## ZrCaPI in R3m, no. 160, in the SrZrPI lattice
sX-LDA results
remark: doubtful: the average over energy may be far from the value at the Fermi level itself, and can even change the other way
density of electronic states g(E) within roughly 0.2 eV on either side of the Fermi level: 0.454 states/eV per atom

## intermetallic Zr₃CoBi in P2₁/m, no. 11
GGA-PBEsol results
density of electronic states g(E) within roughly 0.2 eV on either side of the Fermi level: 0.840 states/eV per atom

## PtNiSi in P4/nmm
HSE results
density of electronic states g(E) within roughly 0.2 eV on either side of the Fermi level: 0.084 states/eV per atom

## NaErTe₂ (sodium erbium telluride) in R3̄m, no. 166
TASK results
density of electronic states g(E) within roughly 0.2 eV on either side of the Fermi level: 1.218 states/eV per atom
mean magnitude of the group velocity on the Fermi surface: 0.806 10⁵ m/s
spin polarization ratio near the Fermi energy: -84.91 %
max. atomic spin moment m_s: 2.670 Bohr magnetons

## TiV₅C₄ (titanium vanadium carbide) in P4/m, no. 83
HSE results
density of electronic states g(E) within roughly 0.2 eV on either side of the Fermi level: 0.360 states/eV per atom

## FeInF6 in R-3m
optB88-vdW results
remark: not the ground state
density of electronic states g(E) within roughly 0.2 eV on either side of the Fermi level: 0.978 states/eV per atom
spin polarization ratio near the Fermi energy: -29.95 %
max. atomic spin moment m_s: 1.865 Bohr magnetons

## intermetallic Sr₂PtCu in P6₃/mmc, no. 194, +1.5% (0001) biaxial strain
r2SCAN+SOC results
density of electronic states g(E) within roughly 0.2 eV on either side of the Fermi level: 0.665 states/eV per atom
E(ε) − E(0): 4.575 meV per atom
mean in-plane stress (negative in compression): 1.485 GPa

## Zn7Al in Fm-3m
HSE results
density of electronic states g(E) within roughly 0.2 eV on either side of the Fermi level: 0.313 states/eV per atom